monoclinic HfTiGeSi₃ (No. 5) was studied in DFT (PBEsol), where its D(E) averaged from about 0.4 eV below to about 0.4 eV above E_F equals 0.335 states/eV per atom.

Within DFT (PBE), tetragonal Pb₂SeS(110) (No. 123) (9.2 Å thin film) is found to have an IP of 4.42 eV.

Within DFT (PBEsol), HfCo2 (Fd-3m) (remark: doubtful) is found to have a spin polarisation in the vicinity of the Fermi level of -4.29 % and a maximum spin magnetic moment on a single atom of 0.095 μB.

tetragonal CaBeTiPb₂(100) (No. 129) (6.7 Å thin film) was studied in DFT (PBE), where its D(E) averaged from about 0.2 eV below to about 0.2 eV above E_F equals 0.556 states/eV per atom, its spin polarisation in the vicinity of the Fermi level equals -13.84 % and its maximum spin magnetic moment on a single atom equals 0.515 μB.

Within GFN1-xTB (tight binding), In4As3P (Cm) is found to have a mean atomic volume of 27.6 Å³ per atom.

Within SevenNet-0+D3(BJ) (machine-learned potential), In substituting for Si (site 2 of 2) in SnSi3O8 (C2) (1 in 6) is found to have a substitutional energy of 6.65 eV.

Within r2SCAN meta-GGA, rhombohedral MgIn₂Se₄ (No. 166) is found to have an electron effective mass of 0.13 m0.

Within DFT (PBEsol), monoclinic W₃TaMo₂B₂P₂ (No. 6) is found to have a Mo–neighbour distance averaged over the 4 closest atoms of 2.345 angstrom and a Ta–neighbour distance averaged over the 4 closest atoms of 2.343 angstrom.

orthorhombic TaNb₂C₃(010) (No. 71) (6.7 Å thin film) was studied in SevenNet-l3i5 (machine-learned potential), where its surface energy γ equals 1.73 J m⁻².

A neutral germanium monovacancy (V_Ge) (next to 1 Ge and 3 Si) in orthorhombic Ge₃Si₅ (No. 35) (supercell of 32 atoms, under germanium-rich conditions) was studied in SCAN (remark: doubtful: it includes the strain energy of another functional's geometry), where its E_form equals 3.71 eV.

orthorhombic Ta₂O₅(010) (No. 59) (19.5 Å thin film) was studied in r2SCAN meta-GGA, where its average nearest-neighbor distance equals 1.920 angstrom, its distance between the top and bottom atomic planes of the slab equals 17.53 angstrom and its closest atom–atom distance equals 1.881 angstrom.

Within PET-OMAD-S+D3(BJ) (machine-learned potential), BiSbSTe2 (R3m) is found to have a Hill shear modulus of 23.70 GPa, a VRH-averaged elastic modulus E of 61.27 GPa, an elastic stiffness coefficient c11 of 85.67 GPa, an elastic stiffness coefficient c12 of 29.46 GPa, an elastic stiffness coefficient c13 of 38.00 GPa and an elastic stiffness coefficient c33 of 63.17 GPa.